Computed values

RbMnCl3·2H2O [P-1], (021) surface plane, terminated by Cl0.5H (out of ClH) over half a plane of RbMnClH2O2, 0.5 Cl (out of ClH) and ClH | r2SCAN+U | moment within spheres of topmost atoms (Mn) 4.21 μB
Hg0.257Zn0.743Te [F-43m], disordered solid solution | r2SCAN+rVV10 | mixing energy 7.5 meV/atom | interaction parameter 0.078 eV per shared site | density 6.38 g/cm³ | volume above Vegard's law -0.3 %
Ba2YGaTe5 [Cmc2_1], (100) surface plane, terminated by Ba2YGaTe5 over Ba2YGaTe5 | r2SCAN+rVV10 | surface energy 0.71 J/m2
La2Ir3Sb4 [Pnma], (001) surface plane, terminated by La over IrSb2 and, on the other side, terminated by Sb over IrSb | DFT-r2SCAN | mean surface energy 1.10 J/m² | mean tensile surface stress averaged over directions 0.5 N/m